Q: What does optB88-vdW give for CdI2-type HfSe2?
A: The min. optical phonon freq. at Γ (imag. as negative) is 101.3 cm^-1.